monoclinic Sc7Y3 (space group C2/m, no. 12), (110) surface plane, 9.0 Å thick film by SG4 → work function 2.95 eV
Pd2NiAu (space group P4/mmm), (110) surface, 3.9 Å film by GAM → work function 4.92 eV
tetragonal NbTa2 (space group I4/mmm, no. 139), (100) surface plane, 6.6 Å thick film by vdW-DF-cx → work function 3.47 eV
monoclinic NbZr5C5 (space group C2/m, no. 12), (100) surface plane, 14.7 Å thick film by HSE → work function 3.30 eV
Fe5Ge (space group P-3m1), (11-20) surface, 8.0 Å film by GGA-PBEsol → work function 4.92 eV
monoclinic AuNb4 (space group C2/m, no. 12), (100) surface plane, 13.4 Å thick film by GGA-PBEsol → work function 3.62 eV
In4ZnCa, (110) film, film thickness ~13 Å, plane indexed on the ordered lattice, Li replacing the outermost Ca atoms by HSE → work function 3.97 eV
monoclinic Au2Ca5 (space group C2/c, no. 15), (001) surface plane, 7.6 Å thick film by HSE → work function 2.83 eV
AuMoV2, (100) film, film thickness ~9 Å, plane indexed on the ordered lattice, Cu replacing the outermost Au atoms by GGA-PBEsol → work function 3.87 eV
orthorhombic FeHfB4 (space group Cmmm, no. 65), (110) surface plane, 11.1 Å thick film by GAM → work function 5.34 eV
Mg2ScPd2 (space group P-3m1), (11-20) surface, 9.0 Å film by HISS → work function 3.71 eV
tetragonal Al4GaPt (space group I4_1/amd, no. 141), (110) surface plane, 4.2 Å thick film by GGA-PBEsol → work function 4.50 eV
Sr2MgZn, (110) film, about 14 Å thick (on the ordered crystal's own axes), with Ag for the outermost Zn by HSE → work function 2.66 eV
BiPdGd, (110) film, approximately 12 Å thick, with Y on the outermost Gd sites by GGA-PBEsol → work function 3.73 eV
LaPd2GaGe (space group P4/nmm), (100) surface, 4.3 Å film by rev-vdW-DF2 → work function 3.79 eV
tetragonal Ga3PtRu2 (space group P4/mmm, no. 123), (101) surface plane, 8.6 Å thick film by GGA-PBEsol → work function 4.17 eV